DFT results

We ran PBEsol on tetragonal cupric oxide (space group P4_2/mmc) and found that its density of states within about 0.2 eV of the Fermi energy is 0.559 states/eV per atom and its average Fermi velocity is 2.970 10⁵ m/s. When a nanosheet of 1T-titanium diselenide (space group P-3m1) (3 layers thick) is calculated with LDA, the density of states within about 0.2 eV of the Fermi energy is 0.294 states/eV per atom. We ran r²SCAN on tetragonal Ta2Nb3CN4(1 1 0) (space group I4/mmm) (4.4 Å thick) and found that its density of states within about 0.2 eV of the Fermi energy is 0.519 states/eV per atom. When monoclinic Zr2SiGe(0 1 0) (space group P2_1/m) (5.8 Å thick) is calculated with rev-vdW-DF2, the density of states within about 0.2 eV of the Fermi energy is 0.430 states/eV per atom.